r²SCAN gives hexagonal Li$_{2}$NiSi$_{3}$ (space group P6$_{3}$/mmc) a spectral reflectance R(λ) at 450 nm of 58 %, a spectral reflectance R(λ) at 550 nm of 59 %, a spectral reflectance R(λ) at 633 nm of 61 % and a spectral reflectance R(λ) at 650 nm of 60 %.
r²SCAN gives Ti2TaFe3 (space group P4/mmm) a spectral reflectance R(λ) at 450 nm of 54 %, a spectral reflectance R(λ) at 550 nm of 54 %, a spectral reflectance R(λ) at 633 nm of 56 % and a spectral reflectance R(λ) at 650 nm of 56 %.
r²SCAN gives YbHf2H7 (space group I4mm) a spectral reflectance R(λ) at 450 nm of 39 %, a spectral reflectance R(λ) at 550 nm of 42 %, a spectral reflectance R(λ) at 633 nm of 44 % and a spectral reflectance R(λ) at 650 nm of 45 %.
r²SCAN gives AlB2-type ThNi$_{2}$ a spectral reflectance R(λ) at 450 nm of 58 %, a spectral reflectance R(λ) at 550 nm of 57 %, a spectral reflectance R(λ) at 633 nm of 60 % and a spectral reflectance R(λ) at 650 nm of 61 %.
r²SCAN predicts that tetragonal CaScRh$_{2}$ (space group P4/mmm) has a spectral reflectance R(λ) at 450 nm of 33 %, a spectral reflectance R(λ) at 550 nm of 55 %, a spectral reflectance R(λ) at 633 nm of 58 % and a spectral reflectance R(λ) at 650 nm of 60 %.
r²SCAN predicts that Sc2MgAg3 (space group P-3m1) has a spectral reflectance R(λ) at 450 nm of 43 %, a spectral reflectance R(λ) at 550 nm of 44 %, a spectral reflectance R(λ) at 633 nm of 52 % and a spectral reflectance R(λ) at 650 nm of 55 %.
r²SCAN gives orthorhombic Mo$_{3}$B$_{2}$ (space group Immm) a spectral reflectance R(λ) at 450 nm of 52 %, a spectral reflectance R(λ) at 550 nm of 54 %, a spectral reflectance R(λ) at 633 nm of 56 % and a spectral reflectance R(λ) at 650 nm of 57 %.
r²SCAN gives orthorhombic Y$_{3}$Ru$_{2}$Ge$_{3}$ (space group Cmcm) a spectral reflectance R(λ) at 450 nm of 43 %, a spectral reflectance R(λ) at 550 nm of 43 %, a spectral reflectance R(λ) at 633 nm of 44 % and a spectral reflectance R(λ) at 650 nm of 44 %.
r²SCAN predicts that orthorhombic Sc$_{3}$Ga (space group Immm) has a spectral reflectance R(λ) at 450 nm of 49 %, a spectral reflectance R(λ) at 550 nm of 52 %, a spectral reflectance R(λ) at 633 nm of 52 % and a spectral reflectance R(λ) at 650 nm of 52 %.
r²SCAN gives Sr2CuSn3 (space group Fmmm) a spectral reflectance R(λ) at 450 nm of 45 %, a spectral reflectance R(λ) at 550 nm of 50 %, a spectral reflectance R(λ) at 633 nm of 48 % and a spectral reflectance R(λ) at 650 nm of 48 %.
r²SCAN gives Hf4AgSi4 (space group C2/m) a spectral reflectance R(λ) at 450 nm of 46 %, a spectral reflectance R(λ) at 550 nm of 48 %, a spectral reflectance R(λ) at 633 nm of 50 % and a spectral reflectance R(λ) at 650 nm of 51 %.
r²SCAN gives tetragonal Ti$_{2}$Pt$_{9}$Ga (space group P4/mmm) a spectral reflectance R(λ) at 450 nm of 63 %, a spectral reflectance R(λ) at 550 nm of 63 %, a spectral reflectance R(λ) at 633 nm of 60 % and a spectral reflectance R(λ) at 650 nm of 59 %.